When MgIn4 [I4/mmm] is calculated with r2SCAN+rVV10, the volume is 24.4 Å³/atom.
When the (116) surface of LuCo2B2 [I4/mmm] (no spin) is calculated with r2SCAN meta-GGA, the surface energy is 2.39 J/m2.
When Hf8C3N2 [C2/m] is calculated with r2SCAN meta-GGA, the magnetic moment is 0.00 μB/atom.
We ran HSEsol on stannite Cu2ZnSiTe4 [I-42m] and found that its volume is 26.0 Å³/atom.
When interstitial H in Na2LuBiTe4 [R-3m] is calculated with r2SCAN+rVV10, the binding energy of one added H atom is -1.64 eV, the volume that one added H atom takes up is 12.2 Å³ and the change of the cell's net moment with one H atom added is 0.99 μB.
When LiY2I3 [I4/mmm] is calculated with r2SCAN meta-GGA, the magnetic moment is 0.00 μB/atom.
When the (010) Pt3Ag2B surface [Cmcm] (slab: large) is calculated with learned potential, on a structure that it relaxed and DFT didn't, the adsorption energy of OH by a learned potential, on a structure that it relaxed and DFT didn't is -0.69 eV, the adsorption energy of OOH by a learned potential, on a structure that it relaxed and DFT didn't is 3.81 eV and the adsorption energy of OH less that of OOH by a learned potential, on a structure that it relaxed and DFT didn't is -4.50 eV.
When perovskite ThTaN3 is calculated with HSE06 hybrid DFT, the calculated band gap is 0.90 eV.
We ran r2SCAN meta-GGA on the (001) surface of Ba5Ge4S3 [P21/m] and found that its surface energy is 0.34 J/m2.
When Ba2ZnNiO5 [Amm2] is calculated with r2SCAN meta-GGA, the bulk modulus is 85 GPa.
We ran r2SCAN, for its lowest face on Li2Co12Ni7 [P3m1] and found that its surface energy is 0.72 J/m² and its work function is 3.23 eV.
We ran r2SCAN+rVV10 on stannite-type CZTS and found that its magnetic moment is 0.00 μB/atom.
When LaBe12Si [Fm-3c] (element: Si) is calculated with r2SCAN meta-GGA, the surface energy of the lowest termination of the easiest face is 1.28 J/m², the work function of the lowest termination of the easiest face is 4.24 eV and the share of Si in the easiest face as seen from above is 53 %.
When Hf9TiSnO21 [P-1] is calculated with r2SCAN meta-GGA, the density is 9.31 g/cm³, the energy above competing phases is 29 meV/atom and the cohesive energy is 7.48 eV/atom.
We ran r2SCAN meta-GGA on Li3Ga4AsTe6 [R3] and found that its volume is 28.4 Å³/atom.
We ran r2SCAN+U on ZnMnF4 [P2_1/c] and found that its shear modulus is 36 GPa and its Young's modulus is 94 GPa.